DFT results

Measurements on Ag2S (P21/c) find a refractive index of 3.55 (at 589 nm, only one index listed). With DFT-PBEsol, we obtain for Ag2S in Cmcm (remark: doubtful) an orientationally averaged electronic relative permittivity εr,∞ of 10.38 and a zero-frequency electronic refractive index (directional average) of 3.221.